DFT results

Compound & Symmetry & Functional & Compression modulus [GPa] \\
\hline
Ti$_2$SnSiO$_8$ & Pmmm, #47 & rigid-ion Morse (force field) & 242 \\
Pt$_2$GeSi & P4mm, #99 & PET-OMat-S (machine-learned potential) & 155 \\
BiNb$_2$SbS$_4$ & P$\bar{3}$m1, #164 & PET-OMAD-S (machine-learned potential) & 82 \\
MoSSe & P$\bar{3}$m1, #164 & PBE+D3(BJ) & 58 \\